Simulation summary

BaNiZnH6 (barium nickel zinc hydride) (space group P-6m2) | r2SCAN | mass density 4.816 g cm⁻³ | average nearest-neighbor distance ⟨d_NN⟩ 1.763 Å | unit-cell parameter a 4.570 Å | c lattice constant 5.099 Å | ⟨d⟩ from the H site to its 2 NNs 1.703 Å
LaBr2 (lanthanum dibromide) (space group R3m), +2.4% isotropic strain within the (0001) plane | rVV10 | average v_F 0.968 10⁵ m/s | ΔE vs. the undeformed cell 6.531 meV per atom | average in-plane normal stress (+ tensile, − compressive) 1.192 GPa
ordered In0.5Ga0.5As0.25P0.75 (space group P3m1), same cell size and shape as In2Al2AsP3 | PET-OMAD-S (machine-learned potential) | frequency of the lowest Γ-point optical mode (negative values denote imaginary frequencies) 38.75 cm-1
HfPdAgZn intermetallic (space group F-43m) | PET-OMAD-S (machine-learned potential) | Voigt–Reuss–Hill shear modulus 24.22 GPa | Hill Young's modulus E_H 68.69 GPa | single-crystal elastic constant C11 150.3 GPa | single-crystal elastic constant C12 133.6 GPa | single-crystal elastic constant C44 47.57 GPa | VRH Poisson's ratio 0.418
Zr4Cu intermetallic (space group I4/mmm) | LDA (remark: doubtful: it includes the strain energy of another functional's geometry) | formation enthalpy -0.05 eV/atom
Hf2W3CN4 (space group P3m1) | r2SCAN+rVV10 | theoretical energy gap 0.00 eV
Rb2Li2ThO4 (rubidium lithium thorium oxide) (space group C2/m) | r2SCAN | cell volume per atom 17.2 Å³ per atom
As2 K1 Mg4 P1 (space group P4/mmm) | PBEsol | frequency of the lowest Γ-point optical mode (negative values denote imaginary frequencies) 47.81 cm-1